## Sc₂Ge₂Te₅ (P3̄m1, trigonal)
GW (G₀W₀@PBE) results
theoretical Eg (direct): 1.129 eV

## InGa₃Al₂N₆ (Cm, monoclinic), under uniaxial strain of +2% in the [010] direction
r²SCAN results
maximum first-shell bond length around indium: 2.134 Å
average lateral strain: -0.501 %

## TiWO5 (I4mm), at 20 GPa
HSE results
theoretical energy band gap: 2.42 eV

## Ba₃ZrTi₂O₉ (Cmm2, orthorhombic), under 2.5 GPa
PW91 results
theoretical energy band gap: 2.11 eV

## Co₄GeSi₃ (R3, rhombohedral)
GGA-PBEsol results
average volume per atom: 10.9 Å³ per atom

## Ba₃ZrHf₂O₉ (P4/mmm, tetragonal)
GGA-PBEsol results
GH: 103.2 GPa
aggregate Young's modulus Y (VRH): 256.8 GPa
elastic stiffness constant C11: 336.4 GPa
elastic stiffness constant C12: 82.59 GPa
elastic stiffness constant C13: 82.60 GPa

## Au₄NBr (P4̄3m, cubic)
r2SCAN+rVV10 results
hole effective mass (harmonic mean over directions): 0.419 m₀
GH: 3.11 GPa
aggregate Young's modulus Y (VRH): 9.22 GPa
elastic stiffness constant C11: 78.77 GPa
elastic stiffness constant C12: 74.75 GPa

## SiC (P3m1, trigonal)
GGA-PBE results
theoretical Eg (direct): 2.859 eV
measured: SiC (cubic, F-43m): smallest direct gap 6.0 eV (300 K)

## Sn₅GeSi₁₀ (P2, monoclinic), (100) in-plane biaxial strain of +2%
r²SCAN results
maximum first-shell bond length around tin: 2.743 Å
lattice strain Δd/d0 of the (100) planes: -1.659 %

## ThRu2Ge2 (I4/mmm)
GGA-PBEsol results
lowest Γ-point phonon frequency excluding acoustic modes (imaginary reported as negative): 89.50 1/cm

## BAlAsSb (Pmm2, orthorhombic), under uniaxial strain of +0.5% in the [010] direction
GGA-PBEsol results
a: 3.775 Å
unit cell dimension b: 3.856 Å
cell parameter along the c axis: 5.650 Å
density: 4.734 g cm⁻³
average nearest-neighbor distance ⟨dNN⟩: 2.285 Å
shortest As nearest-neighbour distance: 2.202 Å

## Mn6IrPd (P-6m2)
GGA-PBE results
remark: doubtful
density: 11.03 g cm⁻³
average nearest-neighbor distance ⟨dNN⟩: 2.437 Å
a: 5.200 Å
cell parameter along the c axis: 4.039 Å
mean bond length between the Pd site and its 12 nearest neighbours: 2.598 Å